Computed values

compound & space group & system & method & remark & result \\
\hline
rhombohedral As1 Sb1 Se2 Te1 & R3m, No. 160 & holes & HSE06 + SOC & - & Seebeck coefficient (1e+18 cm⁻³ doping, 900 K) 24 uV/K \\
tetragonal C8 N8 Ni2 W1 & I4/mcm, No. 140 & holes & r2SCAN + SOC & The undoped crystal's own electrons and holes change the coefficient by 10 μV/K or more up to 10¹⁸ per cm³ at 900 K, and the second set's often at heavier doping and lower temperature too. Those values hang on the gap, and on giving electrons and holes the same relaxation time. r2SCAN usually makes a gap too narrow & Seebeck coefficient (1e+21 cm⁻³ doping, 900 K) 81 uV/K \\
AgAlO2 & P63/mmc & electrons & HSE06 + SOC & - & Seebeck coefficient (1e+21 cm⁻³ doping, 900 K) -74 uV/K \\
orthorhombic Cd2 Hg1 O3 & Imm2, No. 44 & holes & HSE06 + SOC & - & Seebeck coefficient (1e+18 cm⁻³ doping, 900 K) -129 uV/K; Seebeck coefficient (1e+19 cm⁻³ doping, 900 K) -61 uV/K; Seebeck coefficient (1e+20 cm⁻³ doping, 900 K) 338 uV/K; Seebeck coefficient (1e+21 cm⁻³ doping, 900 K) 211 uV/K \\
rhombohedral Sb4 Se3 & R-3m, No. 166 & electron carriers & r2SCAN + SOC & The undoped crystal's own electrons and holes change the coefficient by 10 μV/K or more up to 10²⁰ per cm³ at 300 K, up to 10²⁰ at 600 K and up to 10²⁰ at 900 K, and the second set's often at heavier doping and lower temperature too. Those values, of which some even have their sign reversed, hang on the overlap, and on giving electrons and holes the same relaxation time. r2SCAN can close a real gap. HSE06 gives these bands no gap & Seebeck coefficient (1e+18 cm⁻³ doping, 900 K) -7 uV/K; Seebeck coefficient (1e+19 cm⁻³ doping, 900 K) -8 uV/K \\
monoclinic Ba1 F4 & P2$_{1}$/m, No. 11 & holes & HSE06 + SOC & - & Seebeck coefficient (1e+18 cm⁻³ doping, 900 K) 856 uV/K; Seebeck coefficient (1e+19 cm⁻³ doping, 900 K) 657 uV/K; Seebeck coefficient (1e+20 cm⁻³ doping, 900 K) 459 uV/K; Seebeck coefficient (1e+21 cm⁻³ doping, 900 K) 259 uV/K \\
trigonal S1 Zn1 & P3m1, No. 156 & holes & HSE06 + SOC & - & Seebeck coefficient (1e+18 cm⁻³ doping, 900 K) 725 uV/K; Seebeck coefficient (1e+19 cm⁻³ doping, 900 K) 527 uV/K; Seebeck coefficient (1e+20 cm⁻³ doping, 900 K) 332 uV/K; Seebeck coefficient (1e+21 cm⁻³ doping, 900 K) 154 uV/K \\
C14 HfAl$_{2}$ & P6$_{3}$/mmc, No. 194 & electron carriers & r2SCAN + SOC & The undoped crystal's own electrons and holes change the coefficient by 10 μV/K or more up to 10²¹ per cm³ at 300 K, up to 10²¹ at 600 K and up to 10²¹ at 900 K, and the second set's often at heavier doping and lower temperature too. Those values hang on the overlap, and on giving electrons and holes the same relaxation time. HSE06 gives these bands no gap & Seebeck coefficient (1e+19 cm⁻³ doping, 900 K) -9 uV/K \\